Computed values

Si(001)-(2×1) with SB steps having rebonded edges and H passivation away from the reaction site, reaction GeCl4(g) → GeCl3* + Cl* (dissociative adsorption) at two neighbouring rebonded atoms at a step's foot (bare Si and bare Si), 4.73 nm² cell | transition-state theory on HSE06-D3(BJ)//r2SCAN+rVV10 (remark: r2SCAN+rVV10 missed its lab check on barriers; a lower path may exist) | log₁₀ of the first-order rate constant for reaction from the adsorbed state, in s⁻¹, at 1000 °C 12.0
α-cristobalite SiO2(101) surface with a single-silanol density of 4.9 nm⁻², reaction O-Si(SiCl3)Cl2* + H2O → O-Si(SiCl3)Cl(OH)* + HCl (co-reactant's ligand exchange; following O-H* + Si2Cl6 → O-Si(SiCl3)Cl2* + HCl; the grafted Si is bonded to one O of the surface; SiCl3 = trichlorosilyl), 1.63 nm² cell | transition-state theory on ωB97M-V//r2SCAN+rVV10 with a CCSD(T) cluster correction (remark: r2SCAN+rVV10 missed its lab check on barriers) | log₁₀ of the first-order rate constant for reaction from the adsorbed state, in s⁻¹, at 300 °C 7.3 | log₁₀ of the first-order rate constant for reaction from the adsorbed state, in s⁻¹, at 400 °C 8.0
hydrogen-covered Si(001)-(2×1) surface, apart from the reaction site, with one germanium atom in the nearest equivalent top-layer site that has no bond to the reaction site, reaction SiHCl3(g) → SiHCl2* + Cl* (dissociative adsorption) at the two atoms of one dimer (bare Si and bare Si), 2.36 nm² cell | transition-state theory on HSE06-D3(BJ)//r2SCAN+rVV10 with a ωB97M-V cluster correction (remark: r2SCAN+rVV10 missed its lab check on barriers) | log₁₀ of the first-order rate constant for reaction from the adsorbed state, in s⁻¹, at 800 °C 10.8 | log₁₀ of the first-order rate constant for reaction from the adsorbed state, in s⁻¹, at 1000 °C 11.0